Compound, Space group, Method, Calculated minimum direct band gap [eV]
HgCd2Mg2Se5, Imm2, HISS, 2.257